TbNi3GaB (P6/mmm)
functional: revTPSS
remark: 4f moments left out
total magnetic moment per atom: 0.00 Bohr magnetons per atom